Calculated properties

Task: estimate the HSE06-D3(BJ) result for the band of the O-H stretch of OH bonded to Si (one mode per cell) at the reacting site after the step O-HfCl3* + H2O2 → O-HfCl2(OOH)* + HCl (earlier: HfCl4 binds at O-H and loses Cl as HCl) on α-cristobalite SiO2(101) with 4.9 single silanols per nm² (1.6 nm² cell) (remark: such values missed their lab check in r2SCAN+rVV10; the product may have lower forms).
Answer: wave number (harmonic) 3866 cm-1

Task: estimate the HSE06 at r2SCAN's lattice result for a defect pair of C substituting for O and Y substituting for Zr in monoclinic ZrO2 in P21/c (charge +3, at a 3-fold site of O, C1 symmetry, local vibrational mode: the 2nd highest of 3, mainly a stretch of O-C) (remark: its lab check passed, but had no case like this).
Answer: wave number within the harmonic approximation 1238 cm-1

Q: What does PBEsol give for the band of the O-H stretch of OH bonded to two Al (the lower in wavenumber of 2 such; one mode per cell) on amorphous Al2O3 surface with 7.2 OH groups per nm² (1.1 nm² supercell) (remark: such values missed their lab check in r2SCAN+rVV10; one small patch, and a learned potential made the glass)?
A: The wave number (harmonic) is 3575 cm-1.

Task: estimate the r2SCAN result for a defect pair of the Be vacancy and a H interstitial defect in wurtzite BeO in P63mc (charge -1, Cs symmetry, local vibrational mode: the 2nd highest of 3, a bend or wag of H across its bond to O) (remark: may lie within the host's longitudinal optical band).
Answer: wave number within the harmonic approximation 1118 cm-1

Task: estimate the r2SCAN result for B on Ga's site next to Sc on Ga's site in wurtzite GaN in P63mc (charge +1, Cs symmetry, local vibrational mode: the 6th highest of 8, in a phonon gap) (remark: its lab check passed, but had no case like this).
Answer: wave number within the harmonic approximation 440 cm-1 and harmonic wavenumber ν̃ after ¹¹B → ¹⁰B isotope substitution of the defect boron atom 445 cm-1

Task: estimate the r2SCAN result for a defect pair of O substituting for P and a H interstitial defect in GaP (charge 0, C3v symmetry, local vibrational mode: the 3rd highest of 4, shared by the defect's O and H, 2-fold degenerate) (remark: the cell may be too small).
Answer: wave number within the harmonic approximation 434 cm-1, ω_harm (64-site cell, 1 k-point) 442 cm-1 and harmonic vibrational frequency with ¹⁸O substituted for ¹⁶O at the defect O atom 419 cm-1

Q: What does PBEsol give for the band of the O-H stretch of OH bonded to Ga (one mode per cell) at the reacting site after the step O-SiH2(NHtBu)* + H2O → O-SiH2(OH)* + tBuNH2 (earlier: SiH2(NHtBu)2 binds at O-H and loses NHtBu as tBuNH2) on amorphous InGaZnO4 with 6.9 OH per nm² (1.2 nm² cell) (remark: such values missed their lab check in r2SCAN+rVV10; one small patch, and a learned potential made the glass; the product may have lower forms)?
A: The wave number (harmonic) is 3700 cm-1.

Task: estimate the r2SCAN+rVV10 result for the band of the umbrella of CH3 bonded to Mo and Si (mixed with the antisymmetric deformation of CH3 bonded to Mo and Si; 3 modes per cell) at the reacting site after the step SiMe3(NMe2) → SiMe3* + NMe2* on pristine Mo(110) slab (1.1 nm² supercell) (remark: such values missed their lab check in r2SCAN+rVV10; the product may have lower forms).
Answer: intensity-weighted band centre (harmonic) 1336 cm-1 and harmonic frequency with H replaced by D 997 cm-1

Q: What does r2SCAN+rVV10 give for the band of the Hf-O stretch of O bonded to Hf and Si (mixed with the antisymmetric Hf-O stretch of O bonded to three Hf and Si; one mode per cell) at the reacting site after the step O-H* + SiCl4 → O-SiCl3* + HCl on hydroxylated monoclinic HfO2(-111), with 2.3 terminal OH and 2.3 bridging OH per nm² (1.3 nm² cell) (remark: such values missed their lab check in r2SCAN+rVV10; the product may have lower forms)?
A: The wave number (harmonic) is 623 cm-1 and the harmonic frequency with H replaced by D is 626 cm-1.

Task: estimate the r2SCAN+rVV10 result for the band of the Si-Ge stretch of GeH3 bonded to Si (mixed with the motion of the slab's own bonds; one mode per cell) at the reacting site after the step GeH4(g) → GeH3* + H* (at the two atoms of one dimer (bare Si and bare Sn)) on silicon (001) (clean, 2x1 reconstruction) (2.4 nm² supercell) (remark: the product may have lower forms; less sure, as it couples to atoms that were held).
Answer: wave number (harmonic) 407 cm-1 and harmonic frequency with H replaced by D 418 cm-1

Task: estimate the RPBE at r2SCAN's lattice result for Hf on La's site next to N on O's site in hexagonal La2O3 in P-3m1 (charge 0, at a 4-fold site of O, C3v symmetry, local vibrational mode: the 3rd highest of 3, mostly of atoms other than the defect's N, 2-fold degenerate) (remark: its lab check passed, but had no case like this; may lie within the host's longitudinal optical band).
Answer: wave number within the harmonic approximation 553 cm-1

Q: What does rev-vdW-DF2 give for the band of the C-H stretch of CH bonded to two C and two Ru (one mode per cell) at the reacting site before the step C5H5* → C5H4* + H* (earlier: Cp is adsorbed alone) on bare Ru(0001) (1.0 nm² cell) (remark: such values missed their lab check in r2SCAN+rVV10)?
A: The wave number (harmonic) is 3035 cm-1.

Q: What does PBEsol give for the band of the skeletal bend at CH bonded to two C and Ru (mixed with the bend of CH bonded to two C and Ru; skeletal bend at Ru bonded to five C and four W; the higher in wavenumber of 2 such; 2 modes per cell) at the reacting site after the step RuCp2 → Ru(C5H5)* + C5H5* on pristine W(110) slab (1.1 nm² supercell) (remark: such values missed their lab check in r2SCAN+rVV10; the product may have lower forms)?
A: The intensity-weighted band centre (harmonic) is 805 cm-1.

Q: What does PBEsol give for the band of the symmetric N-H stretch of weakly hydrogen-bonded NH2 bonded to Si (2 modes per cell) at the reacting site after the step Ru(dmbd)(CO)3 → Ru(dmbd)(CO)2* + CO (dmbd = 2,3-dimethylbutadiene) on β-Si3N4(0001) functionalized with NH2 at 6.0/nm² and NH at 6.0/nm² (1.5 nm² supercell) (remark: such values missed their lab check in r2SCAN+rVV10; the product may have lower forms)?
A: The intensity-weighted band centre (harmonic) is 3398 cm-1.

Task: estimate the RPBE at r2SCAN's lattice result for a defect pair of Be substituting for Ga and Fe substituting for Ga in β-Ga2O3 (charge +1, at a 4-fold site of Ga and a 6-fold site of Ga, C1 symmetry, local vibrational mode: the 2nd highest of 2) (remark: its lab check passed, but had no case like this; may lie within the host's longitudinal optical band).
Answer: wave number within the harmonic approximation 859 cm-1

Task: estimate the RPBE at r2SCAN's lattice result for S on As's site next to a vacancy of In in CuAu-I ordered InGaAs2 in P-4m2 (In and Ga in alternate (001) planes (the real alloy is mostly random), charge -2, Cs symmetry, local vibrational mode: the only one) (remark: may lie within the host's longitudinal optical band).
Answer: ω_harm (64-site cell, 1 k-point) 280 cm-1